Relaxed structures from a DFT study of the etch step (*O)3SiCl + HCl(g) → (*O)2SiCl2 + *OH (HCl breaking the Si-O back bond) on α-cristobalite SiO2(101) with 4.9 Cl per nm²

They can include metastable forms, forms that only their symmetry keeps from distorting, and reference structures, such as a clean host or a free molecule. Many lattices were held, and may come from another functional. Learned potentials proposed many of the starting structures, and made any amorphous part.

A slab (9 Cl, 9 H, 56 O and 32 Si atoms), relaxed in r2SCAN+rVV10 with the first 40 atoms held:
106
Lattice="12.8567 0 0 -2.0524 12.6918 0 0 0 22.5" pbc="T T F"
H 7.08 2.814 6
H 3.353 5.987 6
H -0.375 9.16 6
H 8.755 12.333 6
H 1.73 0.184 6.474
H 10.859 3.357 6.474
H 7.132 6.53 6.474
H 3.405 9.703 6.474
O 5.86 1.102 7.332
O 2.133 4.275 7.332
O 11.262 7.448 7.332
O 7.535 10.621 7.332
Si 6.589 2.542 7.355
Si 2.862 5.715 7.355
Si -0.866 8.888 7.355
Si 8.264 12.061 7.355
Si 2.254 0.295 7.843
O 9.267 0.518 7.774
Si 11.383 3.467 7.843
O 5.539 3.691 7.774
Si 7.656 6.64 7.843
O 1.812 6.864 7.774
Si 3.929 9.813 7.843
O 10.941 10.037 7.774
O 0 2.816 7.898
O 9.129 5.989 7.898
O 5.402 9.162 7.898
O 1.675 12.335 7.898
Si 5.232 0.017 8.345
O 2.383 1.84 8.29
Si 1.505 3.19 8.345
O 11.512 5.013 8.29
Si 10.634 6.363 8.345
O 7.785 8.186 8.29
Si 6.907 9.536 8.345
O 4.058 11.358 8.29
O 7.806 2.577 8.414
O 4.078 5.75 8.414
O 0.351 8.923 8.414
O 9.481 12.096 8.414
Si 9.103 1.719 8.845
Si 5.378 4.891 8.845
Si 1.649 8.066 8.841
Si 10.778 11.238 8.842
O 10.409 2.673 8.867
O 6.68 5.849 8.867
O 2.953 9.021 8.868
O -0.774 12.194 8.868
O 5.27 0.641 9.838
O 1.533 3.818 9.835
O 10.671 7.007 9.83
O 6.942 10.159 9.835
O 8.899 1.121 10.328
O 5.191 4.283 10.328
O 1.445 7.459 10.32
O 10.576 10.63 10.322
Si 4.768 0.385 11.35
Si 1.022 3.559 11.343
O 9.432 5.285 11.322
Si 10.159 6.729 11.335
Si 6.435 9.914 11.346
O 0.298 2.118 11.382
O 5.69 8.483 11.4
O 1.973 11.645 11.39
O 5.4 11.084 11.748
O 11.032 0.611 11.8
Si 9.559 1.278 11.796
O 3.723 1.546 11.767
O 7.316 3.794 11.84
Si 5.844 4.455 11.799
O -0.018 4.713 11.774
O 3.578 6.954 11.796
Si 2.107 7.619 11.786
O 9.113 7.876 11.781
O -0.144 10.129 11.798
Si -1.62 10.788 11.788
O 9.717 2.834 12.201
O 5.987 6.013 12.19
O 2.26 9.176 12.19
O -1.472 12.345 12.193
Si 12.518 0.97 12.317
Si 8.816 4.166 12.31
Si 5.061 7.324 12.325
Si 1.34 10.491 12.319
O 6.003 0.451 12.388
O 2.271 3.627 12.367
O 11.397 6.784 12.371
O 7.685 9.974 12.365
O 8.611 0.514 12.847
Si 3.56 2.771 12.807
O 4.872 3.699 12.842
Si -0.168 5.932 12.829
O 1.147 6.862 12.833
Si 8.962 9.102 12.829
O 10.287 10.022 12.836
Si 5.243 12.277 12.833
Cl 12.458 1.582 14.241
Cl 8.85 4.879 14.196
Cl 1.273 11.095 14.247
Cl 4.983 7.905 14.256
Cl 3.263 2.069 14.687
Cl -0.407 5.245 14.707
Cl 8.681 8.439 14.708
Cl 4.977 11.51 14.673
H 5.607 2.038 15.309
Cl 6.843 2.351 15.468

A slab (9 Cl, 9 H, 56 O and 32 Si atoms), relaxed in r2SCAN+rVV10 with the first 40 atoms held:
106
Lattice="12.8567 0 0 -2.0524 12.6918 0 0 0 22.5" pbc="T T F"
H 7.08 2.814 6
H 3.353 5.987 6
H -0.375 9.16 6
H 8.755 12.333 6
H 1.73 0.184 6.474
H 10.859 3.357 6.474
H 7.132 6.53 6.474
H 3.405 9.703 6.474
O 5.86 1.102 7.332
O 2.133 4.275 7.332
O 11.262 7.448 7.332
O 7.535 10.621 7.332
Si 6.589 2.542 7.355
Si 2.862 5.715 7.355
Si -0.866 8.888 7.355
Si 8.264 12.061 7.355
Si 2.254 0.295 7.843
O 9.267 0.518 7.774
Si 11.383 3.467 7.843
O 5.539 3.691 7.774
Si 7.656 6.64 7.843
O 1.812 6.864 7.774
Si 3.929 9.813 7.843
O 10.941 10.037 7.774
O 0 2.816 7.898
O 9.129 5.989 7.898
O 5.402 9.162 7.898
O 1.675 12.335 7.898
Si 5.232 0.017 8.345
O 2.383 1.84 8.29
Si 1.505 3.19 8.345
O 11.512 5.013 8.29
Si 10.634 6.363 8.345
O 7.785 8.186 8.29
Si 6.907 9.536 8.345
O 4.058 11.358 8.29
O 7.806 2.577 8.414
O 4.078 5.75 8.414
O 0.351 8.923 8.414
O 9.481 12.096 8.414
Si 5.377 4.892 8.845
Si 1.65 8.068 8.844
Si 10.782 11.242 8.838
Si 9.1 1.712 8.856
O 10.406 2.67 8.867
O 6.681 5.85 8.867
O 2.954 9.025 8.867
O -0.775 12.201 8.867
O 5.193 0.666 9.806
O 1.543 3.812 9.837
O 10.749 6.99 9.824
O 6.896 10.188 9.844
O 8.901 1.094 10.337
O 5.192 4.302 10.337
O 1.478 7.477 10.335
O 10.612 10.645 10.325
O 9.584 5.223 11.338
Si 10.294 6.667 11.333
Si 4.859 0.541 11.368
O 0.372 2.095 11.421
Si 1.065 3.548 11.353
Si 6.66 9.864 11.412
O 5.942 8.421 11.467
O 0.082 10.356 11.56
O 11.074 0.599 11.726
O 3.689 7.039 11.734
Si -1.463 10.797 11.733
O 2.377 11.714 11.702
Si 9.595 1.256 11.788
O 3.633 1.519 11.796
O 7.373 3.829 11.771
Si 5.875 4.427 11.798
O 0.015 4.686 11.795
Si 2.188 7.637 11.779
O 9.216 7.767 11.774
O 6.222 1.062 12.053
O 9.76 2.809 12.176
O 2.315 9.181 12.226
O 8.059 9.953 12.215
O 5.737 10.94 12.213
Si 12.533 0.953 12.321
Si 8.869 4.138 12.288
O 5.996 5.961 12.283
Si 5.155 7.327 12.348
O -1.468 12.323 12.253
O 2.321 3.683 12.366
O 11.534 6.795 12.359
Si 1.481 10.55 12.353
Si 3.561 2.767 12.827
O 4.936 3.614 12.832
Si -0.057 5.919 12.841
O 1.288 6.809 12.83
Si 9.239 9.019 12.787
O 10.632 9.834 12.781
O 8.74 0.567 12.966
H 6.218 1.283 12.989
Si 6.039 11.889 13.497
Cl 12.381 1.572 14.24
Cl 8.815 4.765 14.208
Cl 5.011 7.969 14.263
Cl 1.065 10.938 14.296
Cl 4.324 12.174 14.558
Cl 3.285 2.094 14.71
Cl -0.326 5.268 14.726
Cl 8.957 8.333 14.66
Cl 7.296 11.165 14.908

A slab (9 Cl, 9 H, 56 O and 32 Si atoms), relaxed in r2SCAN+rVV10 with the first 40 atoms held:
106
Lattice="12.8567 0 0 -2.0524 12.6918 0 0 0 22.5" pbc="T T F"
H 7.08 2.814 6
H 3.353 5.987 6
H -0.375 9.16 6
H 8.755 12.333 6
H 1.73 0.184 6.474
H 10.859 3.357 6.474
H 7.132 6.53 6.474
H 3.405 9.703 6.474
O 5.86 1.102 7.332
O 2.133 4.275 7.332
O 11.262 7.448 7.332
O 7.535 10.621 7.332
Si 6.589 2.542 7.355
Si 2.862 5.715 7.355
Si -0.866 8.888 7.355
Si 8.264 12.061 7.355
Si 2.254 0.295 7.843
O 9.267 0.518 7.774
Si 11.383 3.467 7.843
O 5.539 3.691 7.774
Si 7.656 6.64 7.843
O 1.812 6.864 7.774
Si 3.929 9.813 7.843
O 10.941 10.037 7.774
O 0 2.816 7.898
O 9.129 5.989 7.898
O 5.402 9.162 7.898
O 1.675 12.335 7.898
Si 5.232 0.017 8.345
O 2.383 1.84 8.29
Si 1.505 3.19 8.345
O 11.512 5.013 8.29
Si 10.634 6.363 8.345
O 7.785 8.186 8.29
Si 6.907 9.536 8.345
O 4.058 11.358 8.29
O 7.806 2.577 8.414
O 4.078 5.75 8.414
O 0.351 8.923 8.414
O 9.481 12.096 8.414
Si 9.103 1.719 8.844
Si 5.377 4.892 8.844
Si 1.649 8.065 8.841
Si 10.778 11.238 8.843
O 10.408 2.673 8.867
O 6.68 5.849 8.867
O 2.954 9.02 8.867
O -0.774 12.194 8.867
O 5.268 0.643 9.837
O 1.534 3.818 9.835
O 10.672 7.005 9.831
O 6.946 10.16 9.834
O 8.899 1.122 10.329
O 5.189 4.282 10.325
O 1.448 7.458 10.321
O 10.578 10.632 10.323
Si 1.033 3.566 11.347
O 9.432 5.299 11.342
Si 10.165 6.739 11.339
Si 6.442 9.922 11.347
Si 4.767 0.396 11.352
O 0.301 2.129 11.395
O 5.694 8.493 11.409
O 1.972 11.656 11.395
O 5.413 11.097 11.744
O 11.034 0.617 11.801
Si 9.562 1.283 11.795
O 3.731 1.561 11.771
O 7.315 3.794 11.831
Si 5.841 4.457 11.795
O -0.009 4.724 11.77
O 3.585 6.96 11.795
Si 2.113 7.626 11.784
O 9.12 7.888 11.78
O -0.14 10.134 11.798
Si -1.614 10.794 11.788
O 9.72 2.841 12.2
O 5.998 6.019 12.176
O 2.268 9.184 12.18
O -1.469 12.352 12.191
Si 12.52 0.975 12.321
Si 8.811 4.166 12.306
Si 5.068 7.326 12.324
Si 1.345 10.497 12.32
O 6.009 0.455 12.383
O 2.282 3.639 12.366
O 11.405 6.794 12.372
O 7.693 9.985 12.366
Si 3.566 2.776 12.827
O 4.873 3.715 12.845
Si -0.159 5.94 12.827
O 1.154 6.874 12.836
Si 8.969 9.113 12.83
O 10.293 10.031 12.841
Si 5.246 12.286 12.832
O 8.61 0.534 12.857
Cl 12.449 1.575 14.25
Cl 8.821 4.852 14.21
Cl 4.994 7.891 14.261
Cl 1.282 11.09 14.25
Cl 3.269 2.081 14.694
Cl -0.407 5.249 14.702
Cl 8.685 8.442 14.707
Cl 4.997 11.511 14.671
Cl 6.629 2.329 15.536
H 7.89 2.506 15.662

A slab (9 Cl, 9 H, 56 O and 32 Si atoms), relaxed in r2SCAN+rVV10 with the first 40 atoms held:
106
Lattice="12.8567 0 0 -2.0524 12.6918 0 0 0 22.5" pbc="T T F"
H 7.08 2.814 6
H 3.353 5.987 6
H -0.375 9.16 6
H 8.755 12.333 6
H 1.73 0.184 6.474
H 10.859 3.357 6.474
H 7.132 6.53 6.474
H 3.405 9.703 6.474
O 5.86 1.102 7.332
O 2.133 4.275 7.332
O 11.262 7.448 7.332
O 7.535 10.621 7.332
Si 6.589 2.542 7.355
Si 2.862 5.715 7.355
Si -0.866 8.888 7.355
Si 8.264 12.061 7.355
Si 2.254 0.295 7.843
O 9.267 0.518 7.774
Si 11.383 3.467 7.843
O 5.539 3.691 7.774
Si 7.656 6.64 7.843
O 1.812 6.864 7.774
Si 3.929 9.813 7.843
O 10.941 10.037 7.774
O 0 2.816 7.898
O 9.129 5.989 7.898
O 5.402 9.162 7.898
O 1.675 12.335 7.898
Si 5.232 0.017 8.345
O 2.383 1.84 8.29
Si 1.505 3.19 8.345
O 11.512 5.013 8.29
Si 10.634 6.363 8.345
O 7.785 8.186 8.29
Si 6.907 9.536 8.345
O 4.058 11.358 8.29
O 7.806 2.577 8.414
O 4.078 5.75 8.414
O 0.351 8.923 8.414
O 9.481 12.096 8.414
Si 9.103 1.719 8.845
Si 5.378 4.892 8.844
Si 1.649 8.066 8.841
Si 10.778 11.238 8.842
O 10.409 2.673 8.866
O 6.68 5.849 8.867
O 2.954 9.021 8.868
O -0.774 12.194 8.867
O 5.271 0.642 9.838
O 1.534 3.819 9.835
O 10.673 7.008 9.83
O 6.944 10.161 9.834
O 8.899 1.121 10.328
O 5.188 4.283 10.327
O 1.445 7.459 10.32
O 10.577 10.631 10.322
Si 1.03 3.563 11.345
O 9.442 5.287 11.328
Si 10.166 6.732 11.337
Si 6.439 9.915 11.346
Si 4.772 0.386 11.351
O 0.308 2.121 11.394
O 5.696 8.483 11.401
O 1.976 11.646 11.39
O 5.403 11.084 11.748
O 11.036 0.614 11.794
Si 9.562 1.279 11.795
O 3.728 1.547 11.77
O 7.322 3.797 11.828
Si 5.849 4.455 11.795
O -0.011 4.717 11.774
O 3.583 6.956 11.792
Si 2.11 7.621 11.785
O 9.117 7.877 11.784
O -0.142 10.13 11.795
Si -1.617 10.789 11.788
O 9.72 2.834 12.201
O 5.99 6.014 12.187
O 2.264 9.178 12.187
O -1.469 12.346 12.193
Si 12.52 0.97 12.32
Si 8.82 4.166 12.309
Si 5.064 7.324 12.323
Si 1.343 10.492 12.318
O 6.008 0.45 12.388
O 2.285 3.638 12.36
O 11.406 6.791 12.37
O 7.691 9.977 12.364
O 8.616 0.514 12.848
Si 3.568 2.774 12.806
O 4.885 3.696 12.843
Si -0.162 5.935 12.83
O 1.155 6.865 12.836
Si 8.966 9.104 12.83
O 10.291 10.023 12.838
Si 5.247 12.276 12.834
Cl 12.449 1.574 14.246
Cl 8.839 4.873 14.198
Cl 1.274 11.095 14.246
Cl 4.983 7.903 14.255
Cl 3.262 2.082 14.689
Cl -0.406 5.246 14.705
Cl 8.68 8.444 14.71
Cl 4.986 11.504 14.673
H 5.579 2.105 15.349
Cl 6.832 2.335 15.521

A slab (9 Cl, 9 H, 56 O and 32 Si atoms), relaxed in r2SCAN+rVV10 with the first 40 atoms held:
106
Lattice="12.8567 0 0 -2.0524 12.6918 0 0 0 22.5" pbc="T T F"
H 7.08 2.814 6
H 3.353 5.987 6
H -0.375 9.16 6
H 8.755 12.333 6
H 1.73 0.184 6.474
H 10.859 3.357 6.474
H 7.132 6.53 6.474
H 3.405 9.703 6.474
O 5.86 1.102 7.332
O 2.133 4.275 7.332
O 11.262 7.448 7.332
O 7.535 10.621 7.332
Si 6.589 2.542 7.355
Si 2.862 5.715 7.355
Si -0.866 8.888 7.355
Si 8.264 12.061 7.355
Si 2.254 0.294 7.843
O 9.266 0.518 7.774
Si 11.383 3.467 7.843
O 5.539 3.691 7.774
Si 7.656 6.64 7.843
O 1.812 6.864 7.774
Si 3.929 9.813 7.843
O 10.942 10.037 7.774
O 0 2.816 7.898
O 9.129 5.989 7.898
O 5.402 9.162 7.898
O 1.675 12.335 7.898
Si 5.232 0.017 8.345
O 2.383 1.84 8.29
Si 1.505 3.19 8.345
O 11.512 5.013 8.29
Si 10.634 6.363 8.345
O 7.785 8.186 8.29
Si 6.907 9.536 8.345
O 4.058 11.358 8.29
O 7.806 2.577 8.414
O 4.078 5.75 8.414
O 0.351 8.923 8.414
O 9.48 12.096 8.414
Si 9.101 1.717 8.847
Si 5.377 4.894 8.844
Si 1.649 8.067 8.842
Si 10.779 11.239 8.843
O 10.408 2.667 8.871
O 6.681 5.847 8.866
O 2.954 9.021 8.865
O -0.773 12.194 8.865
O 1.516 3.828 9.83
O 10.659 7.022 9.824
O 7.019 10.128 9.831
O 5.291 0.611 9.857
O 8.861 1.108 10.333
O 5.175 4.3 10.327
O 1.441 7.477 10.325
O 10.581 10.651 10.328
H 5.494 11.95 10.831
Si 0.963 3.644 11.334
Si 10.095 6.838 11.326
Si 6.383 10.003 11.311
Si 4.744 0.504 11.378
O 0.185 2.234 11.416
O 9.298 5.431 11.351
O 5.309 11.21 11.424
O 5.604 8.602 11.489
O 1.955 11.777 11.55
O 3.683 1.698 11.651
O -0.05 4.847 11.698
O 9.091 8.045 11.71
O 10.963 0.673 11.844
Si 9.507 1.367 11.806
Si 5.787 4.524 11.808
Si 2.066 7.692 11.801
Si -1.649 10.878 11.802
O 7.252 3.845 11.891
O 3.53 7.014 11.859
O -0.171 10.232 11.856
O 9.684 2.949 12.089
O 5.953 6.094 12.15
O 2.229 9.257 12.162
O -1.512 12.45 12.151
Si 12.455 1.051 12.338
Si 8.758 4.254 12.308
O 5.956 0.714 12.418
O 2.193 3.713 12.376
O 11.317 6.862 12.384
Si 5.017 7.391 12.368
O 7.595 10.099 12.379
Si 1.318 10.565 12.394
Si 3.494 2.849 12.779
O 4.783 3.816 12.85
Si -0.227 6.02 12.803
O 1.067 6.981 12.844
Si 8.895 9.233 12.799
O 10.213 10.166 12.849
O 8.551 0.687 12.9
Si 7.084 0.531 13.553
Cl 8.833 4.869 14.228
Cl 12.406 1.602 14.28
Cl 4.969 7.875 14.328
Cl 1.233 11.025 14.359
Cl 4.895 11.457 14.518
Cl 3.218 2.034 14.601
Cl 8.627 8.482 14.649
Cl -0.448 5.254 14.652
Cl 6.856 1.998 14.927
